| compound | symmetry | functional | remark | net moment [μB/atom] |
|---|---|---|---|---|
| Al1 Mn4 Ti5 | P4/m | r2SCAN meta-GGA | - | 0.27 |
| Cu1 Mn1 O4 V1 | Pnma | r2SCAN+U+rVV10 | - | 0.00 |
| CaCdVO3Te | P21 | r2SCAN meta-GGA | the magnetic order is undecided | 0.07 |
| BaIn2Sn2Sb2 | R-3m | r2SCAN+rVV10 | - | 0.00 |
| Co3 In7 | Im$\bar{3}$m | r2SCAN meta-GGA | - | 0.00 |
| CdInBiTe | P2/m | r2SCAN+rVV10 | - | 0.00 |
| copper iron selenide | P1 | r2SCAN+rVV10 | - | 0.00 |
| Co10 Fe3 La2 Ni2 Th1 | C2 | r2SCAN meta-GGA | - | 1.30 |